First-principles data

HSE06 ΔSCF on r2SCAN geometries predicts that hafnium incorporated on the gallium sublattice next to calcium incorporated on the gallium sublattice in β-gallium(III) oxide (charge 0, on the Ga site with 6 O at 1.94 to 2.07 Å, atom: Ca with 6 O at 2.16 to 2.35 Å, part of the defect) (remark: such values missed their lab check, which had only other elements) has a Ca 2p XPS chemical shift vs. Ca on the Ga site (q = -1) of 0.50 eV. optB86b-vdW predicts that ZrSSe (S-Zr-Se from the top) on ZrS$_2$ halfway between AbC AcB and AbC BaC stacking (registry given bottom first, anions in caps, strained to a shared lattice constant a) (remark: not checked against measurements) has an out-of-plane potential difference (top minus bottom, in vacuum) of 28.0 mV. HSE06 predicts that nickel incorporated on the zirconium sublattice in baddeleyite (zirconium dioxide) (charge +1, spin 1/2, about C1 symmetry, nucleus: Ni with 6 O at 1.84 to 2.05 Å, part of the defect, 1.93 Å from the atom with the most spin) (remark: transition-metal guests' couplings missed their lab check; a lower, rearranged state exists; much of the isotropic part may be the PAW potential's error; the orbital term is left out, and may be large) has a Fermi contact term for ⁶¹Ni of 18.2 MHz. HISS gives interstitial H near the interface of pseudomorphic Al0.5Ga0.5N on GaN(0001) (6.3 Å into the Al0.5Ga0.5N from interface 1, the Ga face, (0001), of GaN against Al0.5Ga0.5N, bonded to 1 Ga + 1 N at charge +1, bonded to 1 Al + 2 Ga at charge -1) (remark: one site in one model; its depth differs with its charge; the same calculation in HSE06 missed its lab check) a +1/-1 CTL relative to the GaN VBM of 3.37 eV. PBEsol ΔSCF on r2SCAN+rVV10 geometries predicts that a surface Ni atom (bonded to H and 5 Si, and to Si of the adsorbate; 0.2 Å above the adsorbate-free surface's top heavy atom) beside intact adsorbed SiH2(NEt2)2 on clean (010) face of orthorhombic NiSi (Pnma, shortest axis b) (adsorbate coverage of 0.44 per nm²) (remark: its lab check passed, but had no case like this; the thin slab distorts; the surface is metastable, as it has a lower form) has a Ni 2p3/2 core-level shift with respect to the substrate line of -0.47 eV. r2SCAN gives lithium fluoride (Fm-3m, #225) (under uniaxial tension along [110], all other stress components relaxed) (remark: past the first instability in r2SCAN) a volume change at 15% tensile strain of 10.0 %, a volume change at 17.5% tensile strain of 12.0 %, a volume change at 20% tensile strain of 14.1 %, a volume change at 22.5% tensile strain of 16.1 %, a volume change at 25% tensile strain of 18.2 % and a volume change at 27.5% tensile strain of 20.7 %. HSE06 on r2SCAN geometries predicts that an O atom (bonded to 1 In, 1 Ga and 1 Zn; 3.36 Å from the defect) at an O vacancy (charge +2; the missing O was bonded to 2 Ga and 1 Zn; nearest metals Ga at 1.6 Å, Ga at 2.0 Å, Zn at 2.4 Å, Ga at 3.3 Å and Zn at 3.3 Å) in amorphous 1:3:6 indium-gallium-zinc oxide (remark: such values missed their lab check; a learned potential made the glass; includes a lasting rearrangement of the glass) has an oxygen-17 quadrupolar coupling C_Q of 4.30 MHz. r2SCAN+rVV10 gives the reaction Ga(C2H5)3(g) → Ga(C2H5)2* + C2H5* (dissociative adsorption; Ga(C2H5)2 goes to the N rest atom and C2H5 to the In adatom) at an adatom and the nearest rest atom (bare In and bare N) on clean InN(000-1) 2x2, In adatom model (surface cell area 1.30 nm²) a product-state bond length of the newly formed Ga–N bond of 1.87 Å and a product-state bond length of the newly formed C–In bond of 2.17 Å. r2SCAN on PBEsol geometries predicts that Ni on Al's site at the 1/2⟨110⟩ 60° dislocation in Al (Fm-3m) (Burgers vector 1/2⟨110⟩, line along ⟨110⟩, glide plane (111), one defect per 8.5 Å of line) (remark: this method missed its lab check) has an E$_b$ to the dislocation, positive if attractive of 0.34 eV. rev-vdW-DF2 gives cyclo[CH$_2$CH$_2$CH$_2$CH$_2$CH](ads) on Ni$_2$Al$_3$(10-11), Al-terminated a nearest surface Al distance from adsorbate C of 2.03 Å and a longest carbon-carbon bond length in the adsorbate of 1.55 Å. ωB97M-V//ωB97X-D3(BJ) gives the gas-phase dissociative ionization e⁻ + Hdmap → CH3CH(CH2)OH + NMe2⁺ (rearranged) + 2 e⁻ (parent molecule: 1-dimethylamino-2-propanol) a thermochemical threshold at 0 K of 9.19 eV. LDA on rescaled PBEsol geometries gives a large single-layer 2D island on the (0001) terrace of cobalt (P6$_3$/mmc, #194) (unreconstructed, equilibrium island shape at 0 K from the close-packed steps, A and B in turn, and the open step along [1-100]) (remark: the same calculation in r2SCAN+rVV10 missed its lab check) a ratio of maximum to minimum island width of 1.11, a close-packed step share of the island perimeter, alternating A- and B-type steps of 87 % and a fraction of the island perimeter made up of open steps along [1-100] of 13 %.